Simulation summary

Within scalar-relativistic r2SCAN, an isolated neutral Mg–Mo atom pair (most stable electronic state found within the spin-unrestricted approach) is found to have a ⟨S²⟩ value at R = 0.2 Å of 2.25, a ⟨S²⟩ value at R = 0.25 Å of 0.00, a ⟨S²⟩ value at R = 0.3 Å of 0.00, a ⟨S²⟩ value at R = 0.35 Å of 0.00, a ⟨S²⟩ value at R = 0.4 Å of 0.00 and a ⟨S²⟩ value at R = 0.45 Å of 2.01.
Within DFT-PBEsol, the band of the symmetric N-H stretch of hydrogen-bonded NH2 bonded to Si (mixed with the antisymmetric N-H stretch of weakly hydrogen-bonded NH2 bonded to Si; one mode per cell) on NH2/NH-terminated amorphous Si3N4 (4.3 NH2/nm², 4.3 NH/nm²) (computational cell 1.2 nm² in area) (remark: not checked against measurements; one small patch, and a learned potential made the glass; rough, from few k-points) is found to have a per-cell infrared absorption intensity summed over x and y in the surface plane of 160 km/mol.
Al on In's site in zinc-blende InAs (F-43m) (neutral, 1e20 defects/cm³) was studied in HSE06 (partly with r2SCAN force constants) + T-matrix and Boltzmann transport (remark: the same calculation in r2SCAN missed its lab check), where its lattice thermal conductivity at room temperature with a boundary scattering length of 20 nm equals 3.05 W/mK, its lattice thermal conductivity at room temperature with a boundary scattering length of 100 nm equals 6.56 W/mK and its lattice thermal conductivity at room temperature with a boundary scattering length of 1000 nm equals 13.6 W/mK.
the reactant complex of the gas-phase reaction MoOF4 + SiH3OH → MoO(OSiH3)F3 + HF (singlet; second reactant: a molecular model of a lone silanol, in its smallest model; surface modeled: silica) was studied in ωB97X-D3(BJ), where its distance between the H and F atoms that become bonded in the reaction equals 2.57 Å and its Mayer bond index of the H-F bond that the reaction creates equals 0.00.
subsurface interstitial O under the Al/Ni-terminated NiAl(110) surface (the most weakly bound atom of an adsorbed layer of 5.7 O atoms/nm² (4 per cell), with the others left on the surface, most stable site 2.15 to 4.3 Å deep) was studied in rev-vdW-DF2, where its signed vertical distance of O above the clean slab's top atoms equals -2.38 Å, its nearest-neighbor O–Al distance equals 1.86 Å, its nearest-neighbor O–Ni distance equals 1.97 Å, its shortest distance from this oxygen atom to another oxygen atom of the layer equals 3.91 Å and its Bader charge on O equals -1.60 e.
the gas-phase ion-pair formation e⁻ + TaF5(py) → TaF5⁻ + pyridine⁺ + e⁻ (py: pyridine) was studied in ωB97M-V//ωB97X-D3(BJ) (remark: not checked against measurements), where its thermochemical onset at 0 K equals 9.40 eV.
monoclinic (P21/c) Hf0.5Zr0.5O2 with Y on 6.25% of the cation sites and compensating vacancies on 1.56% of the O sites (clamped to the polar phase's (001) plane at 0% biaxial strain, in its own lowest orientation, one quasi-random Hf15Zr15Y2O63 cell) was studied in DFT-PBEsol (remark: not checked against measurements), where its relative energy with respect to the ferroelectric Pca2_1 film equals -37.2 meV per formula unit.
the decomposition of surface-bound CH3C(C)CH to surface-bound CH3C(C)C and hydrogen adatom on Ir(111) was studied in optB88-vdW//rev-vdW-DF2 (remark: not checked against measurements), where its Δ_rE for separately adsorbed species equals 0.40 eV.
Slip by 1/2[1-10] on (111) in CdSe (F-43m) (in the glide set) was studied in DFT-r2SCAN (remark: not checked against measurements), where its unstable stacking fault energy γ_usf with relaxation only normal to the slip plane equals 1926 mJ/m², its normalised shear displacement at the peak of the γ-line, out-of-plane relaxation only equals 0.5 and its theoretical shear strength from the maximum slope of the γ-surface slip path, with relaxation only perpendicular to the slip plane equals 16.32 GPa.
Within DFT-r2SCAN, wurtzite ZnO alloyed with Li and Ga at 4.17% and 4.17% of the cation sites, respectively (fully relaxed, one Zn44Li2Ga2O48 SQS, lowest unconstrained polarization switching pathway found for 48 f.u.) (remark: not checked against measurements) is found to have an energy barrier for polarization reversal of 57.2 meV per formula unit.
Within BEEF-vdW + harmonic transition-state theory on rescaled rev-vdW-DF2 geometries and vibrations, out-diffusion of nitrogen at the stepped (321) surface of molybdenum (areal density 1.8 N atoms/nm², from the strongest binding site no more than 2.15 Å below the surface to the strongest one on it) is found to have a decimal logarithm of the rate constant k in reciprocal seconds at 200 °C of 4.5, a decimal logarithm of the rate constant k in reciprocal seconds at 300 °C of 6.0 and a decimal logarithm of the rate constant k in reciprocal seconds at 400 °C of 7.0.
ZrCl4 adsorbed on germanium (100)-(2×1) terminated with one Cl per dimer atom (adsorbed as the whole molecule, 0.78 per square nanometre) was studied in HSE06-D3//r2SCAN+rVV10 (remark: not checked against measurements), where its adsorption energy (negative if bound) equals -0.58 eV.
Within LDA + Kubo-Greenwood on PBEsol geometries, structurally amorphous Mo65C35 (melt-and-quench structure, atoms held fixed) (remark: the same calculation in r2SCAN missed its lab check on glasses; some light atoms bonded to each other; a learned potential made the glass) is found to have a residual resistivity ρ_0 of 135 μΩ cm.
Within r2SCAN-D4//ωB97X-D3(BJ), the pre-reaction complex for the gas-phase abstraction reaction AlH(CH3)2 + NH2 → AlH(CH2)(CH3) + NH3 (2S+1 = 2) (remark: not checked against measurements) is found to have an enthalpy relative to the separated reactants at 298 K of -148.2 kJ mol⁻¹.
A Ga atom (bonded to 4 O; 3.94 Å from the defect) at interstitial H (charge -1; as a hydroxyl; nearest metals Zn at 2.5 Å, In at 2.6 Å, In at 2.6 Å, Zn at 2.9 Å and Ga at 3.0 Å) in In-Ga-Zn oxide (amorphous, 2:2:1 metal atomic ratio) was studied in DFT-r2SCAN (remark: such values missed their lab check; a learned potential made the glass; metals trap two of the electrons, and in HSE06 such forms are almost never as stable as charge +1; includes a lasting rearrangement of the glass), where its ⁷¹Ga quadrupolar coupling constant C_Q equals -17.8 MHz and its quadrupolar asymmetry equals 0.41.
Within B2GP-PLYP-D3(BJ)//ωB97X-D3(BJ), the gas-phase dissociative ionization e⁻ + ZrCl2(OMe) → ZrCl2⁺ + OCH3 + 2 e⁻ (remark: not checked against measurements) is found to have a thermochemical onset at 0 K of 12.59 eV.
Within DFT-r2SCAN, an O atom (bonded to 2 Ga and 1 Zn; 2.09 Å from the defect) at interstitial H (charge -1; as a hydroxyl; nearest metals Ga at 2.4 Å, Zn at 2.5 Å, Zn at 2.6 Å, Zn at 2.7 Å and Ga at 2.9 Å) in In-Ga-Zn oxide (amorphous, 1:3:6 metal atomic ratio) (remark: not checked against measurements; a learned potential made the glass; metals trap two of the electrons, and in HSE06 such forms are almost never as stable as charge +1; includes a lasting rearrangement of the glass; without the cell's charged background, about 0.2 eV higher per unit of positive charge; with the core hole its sign may differ) is found to have an initial-state O 1s core-level binding energy shift relative to the O average in the defect-free film of 0.14 eV and an O 1s binding energy shift without final-state effects, relative to the same atom in the absence of the defect of 0.33 eV.
Within HISS, a missing N atom adjacent to In incorporated on the Ga sublattice in wurtzite GaN (P6_3mc) (spin-polarized, total moment 0 μB at charge state +3 and 1 μB at charge state +2) (remark: this method missed its lab check) is found to have a (+3/+2) triple donor level above the valence band of 0.46 eV and a (+3/+2) triple donor level below the conduction band of 3.60 eV.
The etch reaction 1/2 Al2O3(s) + 3 Hacnac(g) → Al(acnac)3(g) + 1.5 H2O(g) (acnac = 4-iminopent-2-en-2-olate) of bulk Al2O3 (R-3c) was studied in RPBE//r2SCAN+rVV10 (remark: only r2SCAN+rVV10 has a lab check's verdict), where its ΔE_rxn per atom removed (overall reaction) equals 0.41 eV.
gaseous Zn(dmae)2⁺ (doublet, rearranged, cation of: bis(2-dimethylaminoethoxo)zinc) was studied in ωB97X-D3(BJ), where its zero-point vibrational energy equals 7.900 eV.
Within HSE06 on r2SCAN geometries, an O atom (bonded to 3 In at 2.06 to 2.10 Å) in am-In2O3 (pristine structure from quench run 3) (remark: such values missed their lab check; a learned potential made the glass) is found to have a NQCC C_Q for ¹⁷O of 4.34 MHz.
Within DFT-r2SCAN, Al incorporated on the Ga sublattice in beta-Ga2O3 (Ga(tet) site, q = 0) is found to have an Al self-force constant along the softest principal axis of 22.8 eV/Å², an Al self-force constant in the principal direction of intermediate stiffness of 27.0 eV/Å² and an Al self-force constant along the stiffest principal axis of 29.8 eV/Å².
the aqueous equilibrium [In(OH)3(H2O)3] ⇌ [In(OH)4]⁻ + 2 H2O + H⁺ was studied in r2SCAN-D4/SMD//B3LYP-D4 with no outer waters and a literature proton hydration energy (remark: the same calculation in ωB97M-V/SMD missed its lab check; the method's mean absolute error on like measurements is 4.0 log units), where its pK_a at 25 °C equals 8.7.
Within r2SCAN+rVV10, Mo_4 adsorbed on pristine rutile TiO2(110) (most favorable lying-down configuration) (remark: depends on the slab's thickness) is found to have a shortest Mo-Mo distance in the cluster of 2.33 Å, a nearest-neighbor distance to a surface O atom of 2.01 Å, a total Bader charge of the cluster of 2.41 e, a net spin magnetization of the cluster by Hirshfeld partitioning of 1.9 μ_B and an adhesion energy of the cluster to the support, without cluster relaxation energy (positive = attractive) of 8.21 eV.
Within harmonic transition-state theory on rev-vdW-DF2, the H-elimination step cyclo[C(CH2CH3)(SiH)CHCHCHCH]* → cyclo[C(CH2CH3)(Si)CHCHCHCH]* + H* on a NiSi(111) slab with Ni/Si termination (remark: this method missed its lab check on barriers) is found to have a log10 of the reverse reaction rate per site in s⁻¹ at unit coverages and 300 °C of 4.1.
the gas-phase ligand exchange Rh(cod)Cp + AlCl3 → Rh(cod)Cl + AlCpCl2 (cod: 1,5-cyclooctadiene) was studied in ωB97X-D3(BJ), where its Rh–Cl internuclear separation for the new bond in the first-listed product equals 2.27 Å, its Mayer bond order of the first product's new rhodium–chlorine bond equals 0.83, its net atomic charge of Rh in the first product by Hirshfeld partitioning equals 0.36 e, its new Al–C bond length in the second product equals 2.19 Å, its Mayer bond index for the Al-C bond formed in the second product equals 2.18 and its charge on the aluminum centre in the second product by Hirshfeld partitioning equals 0.46 e.
Within r2SCAN+rVV10, HCHO on the (0001) face of low-quartz SiO2 bearing 9.7 geminal silanol groups per nm² (adsorbed as the whole molecule, 0.70 per square nanometre) (remark: this method missed its lab check; at best metastable, as a reacted form is lower in r2SCAN+rVV10) is found to have an adsorption energy (negative if bound) of -0.39 eV.
W-site Si in amorphous W2N (unweighted average over sites) was studied in PBEsol on r2SCAN geometries (remark: not checked against measurements; a learned potential made the glass; some hops differ from the host atom's; sites were chosen for an easy hop of the host's atom), where its impurity–vacancy binding energy with a neighboring V_W (positive values mean attraction) equals 0.01 eV.
Within harmonic transition-state theory on RPBE//rev-vdW-DF2, the reaction AlH(Cp)* → AlH* + (Cp)* on Al/Sc-terminated Al3Sc(111) is found to have a base-10 logarithm of the forward reaction rate constant in s⁻¹ at 200 °C of 5.2, a base-10 logarithm of the forward reaction rate constant in s⁻¹ at 300 °C of 6.6, a base-10 logarithm of the forward reaction rate constant in s⁻¹ at 400 °C of 7.5 and a log10 of the reverse reaction rate per site in s⁻¹ at unit coverages and 300 °C of 5.9.
Within r2SCAN+rVV10, initially bare wurtzite ZnO(10-10) with 0.7 O/nm² each replaced by 2 Br (periodic surface cell, 1.34 nm² in area) (remark: from a provisional projection) is found to have an ICOHP(Br-Zn), mean for added Br bonded to 3 Zn of -1.29 eV and an avg. Br-Zn bond order from ICOBI, added Br on 3 Zn of 0.21.
Within r2SCAN+rVV10//rev-vdW-DF2, the reaction PtCl2(CO)2(g) + 2 SiH4(g) → PtSi(s) + SiCl2(g) + 2 CO(g) + 4 H2(g) (remark: this method missed its lab check, putting depositions too far uphill) is found to have a ΔE_el for the reaction of -0.29 eV, a Δ_rG at 200 °C, p_i = 1 bar for every gas of -2.93 eV, a Δ_rG at 300 °C, p_i = 1 bar for every gas of -3.43 eV and a Δ_rG at 400 °C, p_i = 1 bar for every gas of -3.93 eV.
Within ωB97X-D3(BJ), gaseous TiCpBr2 (name: dibromo(cyclopentadienyl)titanium) is found to have a shortest centre–ligand Ti–C bond distance of 2.306 Å, a largest Ti–C separation between centre and ligand of 2.337 Å, a Ti–Br distance (center to ligand) of 2.378 Å, a θ(Br–Ti–Br) of 115 deg, a smallest Br–Ti–Cp(centroid) angle of 121 deg and a maximum Br–Ti–Cp angle of 124 deg.